First-principles data

formula & space group & case & functional & remark & E$_{f}$ [eV] \\
\hline
rhombohedral Sc$_{2}$InN & R$\bar{3}$m & neutral native In interstitial (In$_\text{i}$), 28-atom cell, from the pure elements & MACE-MPA-0 (machine-learned potential) & - & 2.99 \\
tetragonal Y$_{2}$TiPt$_{3}$Al$_{4}$ & P$\bar{4}$m2 & neutral antisite Ti on the Al sublattice (TiAl) (site 1 of 3), 30-atom cell, from the pure elements & GGA-PBEsol & - & 0.58 \\
Zn8SSe7 & R3m & neutral S-on-Se antisite (site 1 of 7), 48-atom cell, from the pure elements & GGA-PBEsol & - & -0.28 \\
Ga3B2P5 & R3m & neutral B vacancy (site 2 of 2), 30-atom cell, from the pure elements & GGA-PBEsol & - & 1.49 \\
tetragonal Ta$_{3}$Ge$_{2}$ & P4/mbm & neutral C interstitial (C$_\text{i}$), 30-atom cell, Ge-rich & GGA-PBEsol & - & 0.56 \\
triclinic Ge$_{10}$Si$_{5}$C & P1 & neutral Si vacancy (VSi) (site 3 of 5), 32-atom cell, from the pure elements & HSE & doubtful: it includes the strain energy of another functional's geometry & 2.68 \\
PtPd9Au2 & P4/mmm & neutral Au vacancy, 24-atom cell, from the pure elements & TM & doubtful: it includes the strain energy of another functional's geometry & 2.14 \\
tetragonal ordered Cd$_{0.125}$Hg$_{0.125}$Zn$_{0.75}$Se & P$\bar{4}$2m & neutral native Cd interstitial (Cd$_\text{i}$), 32-atom cell, from the pure elements & r2SCAN+rVV10+SOC & doubtful: it includes the strain energy of another functional's geometry & 2.09 \\
monoclinic Ag$_{5}$InSn & C2/c & neutral antisite Sn on the In sublattice (SnIn), 28-atom cell, from the pure elements & GGA-PBEsol & - & 0.19 \\
rhombohedral InAl$_{6}$Sb$_{7}$ & R3m & neutral Sb vacancy (VSb) (site 6 of 7), 42-atom cell, from the pure elements & PET-OMat-S (machine-learned potential) & - & 3.15 \\
Ag5Al & P4/mmm & neutral Ag-on-Al antisite, 24-atom cell, Ag-rich & r2SCAN+D3(BJ)-ATM & - & 0.04 \\
monoclinic YHf$_{2}$Ni$_{9}$ & C2/m & neutral antisite Hf on the Ni sublattice (HfNi) (site 3 of 3), 36-atom cell, from the pure elements & r2SCAN+rVV10 & doubtful: it includes the strain energy of another functional's geometry & 0.82 \\
cubic Pd$_{2}$ZnIn & Fm$\bar{3}$m & neutral Zn vacancy (VZn), 32-atom cell, from the pure elements & GGA-PBEsol & - & 1.41 \\
tetragonal SrClBr & P4/nmm & neutral Cl vacancy (VCl), 24-atom cell, from the pure elements & vdW-DF2 & doubtful: it includes the strain energy of another functional's geometry & 5.67 \\
MgSn2O5 & Cmc21 & neutral O vacancy (site 3 of 5), 32-atom cell, from the pure elements & SevenNet-0 (machine-learned potential) & - & 4.00 \\
Mn3WO6 & R3 & neutral Mn vacancy (site 2 of 3), 40-atom cell, from the pure elements & r2SCAN+rVV10 & doubtful: it includes the strain energy of another functional's geometry & 2.55 \\
tetragonal MoIr$_{2}$Co & I4/mmm & neutral H interstitial (H$_\text{i}$), 32-atom cell, from the pure elements & r2SCAN+rVV10 & doubtful: it includes the strain energy of another functional's geometry & 0.29 \\
triclinic Pb$_{5}$Sn$_{2}$Se$_{6}$Te & P1 & neutral Pb vacancy (VPb) (site 1 of 5), 28-atom cell, from the pure elements & PET-MAD-S 1.6 (machine-learned potential) & - & 1.21 \\
orthorhombic In$_{5}$Al$_{2}$PAs$_{6}$ & Imm2 & neutral native As interstitial (As$_\text{i}$), 28-atom cell, from the pure elements & GGA-PBEsol & doubtful & 2.59 \\
tetragonal Sc$_{2}$Ir$_{5}$B$_{2}$Si & P4/mbm & neutral antisite Sc on the Ir sublattice (ScIr) (4-fold site), 40-atom cell, from the pure elements & HSE & doubtful: it includes the strain energy of another functional's geometry & 1.91 \\
trigonal ordered Hf$_{0.5}$Zr$_{0.5}$S$_{0.5}$Se$_{1.5}$ & P$\bar{3}$m1 & neutral native S interstitial (S$_\text{i}$), 48-atom cell, from the pure elements & r2SCAN+rVV10+SOC & doubtful: it includes the strain energy of another functional's geometry & 1.03 \\
monoclinic Ti$_{4}$Nb$_{3}$N$_{7}$ & C2/m & neutral N vacancy (VN) (site 4 of 4), 42-atom cell, from the pure elements & MACE-MPA-0 (machine-learned potential) & - & 1.79 \\
tetragonal Hf$_{2}$ZrInC & P4/mmm & neutral Hf vacancy (VHf), 30-atom cell, from the pure elements & GGA-PBEsol & - & 2.16 \\
monoclinic ordered Hf$_{0.75}$Zr$_{0.25}$S$_{0.5}$Se$_{1.5}$ & Cm & neutral S vacancy (VS) (next to 2 Hf and 1 Zr), 36-atom cell, from the pure elements & rVV10 & doubtful: it relaxed to a cell whose proportions differ from the given one's by over 8% & 3.62 \\
trigonal ordered Mg$_{0.25}$Zn$_{0.75}$S$_{0.5}$Se$_{0.5}$ & P3m1 & neutral S vacancy (VS) (site 2 of 4), 64-atom cell, from the pure elements & r2SCAN+D3(BJ)-ATM & - & 4.19 \\
monoclinic Ru$_{2}$RhCo$_{3}$Al$_{6}$ & Pm & neutral Co vacancy (VCo) (site 2 of 3), 36-atom cell, from the pure elements & PET-OMat-S (machine-learned potential) & - & 1.47 \\
trigonal Zr$_{2}$S$_{3}$ & P$\bar{3}$1c & neutral S vacancy (VS), 40-atom cell, Zr-rich & MACE-MPA-0 (machine-learned potential) & - & 1.01 \\
Ni3CuO & Pm-3m & neutral Ni-on-Cu antisite, 40-atom cell, from the pure elements & MS1 & doubtful: it includes the strain energy of another functional's geometry & 0.05 \\
tetragonal ZrMnGa$_{5}$ & P4/mmm & neutral Ga vacancy (VGa) (12-fold site), 28-atom cell, from the pure elements & GGA-PBEsol & - & 1.01 \\
tetragonal CsMg$_{2}$Zn$_{2}$As$_{3}$ & P$\bar{4}$m2 & neutral As vacancy (VAs) (4-fold site), 32-atom cell, from the pure elements & r²SCAN & - & 2.66 \\
trigonal SrYZn$_{2}$Ga$_{2}$ & P$\bar{3}$m1 & neutral antisite Ga on the Y sublattice (GaY), 24-atom cell, from the pure elements & r²SCAN & - & 2.80 \\
trigonal CdZn$_{2}$Se$_{2}$Te & P3m1 & neutral Cd vacancy (VCd), 24-atom cell, from the pure elements & PET-OMAD-S (machine-learned potential) & - & 2.61 \\